1. c-BN, (V_B + Si_B) complex, charge 0, spin 1, about Cs symmetry, nucleus: B with 4 N at 1.50 to 1.58 Å, 3.09 Å from the atom with the most spin, mean of 2 alike: HSE (remark: in a test radical the isotropic part was over 25% off the all-electron value) principal ¹¹B hyperfine value (smallest in size) -5.47 MHz, principal ¹¹B hyperfine value (middle in size) -8.10 MHz, principal ¹¹B hyperfine value (largest in size) -8.79 MHz, core-polarization part of the isotropic ¹¹B hyperfine coupling 0.81 MHz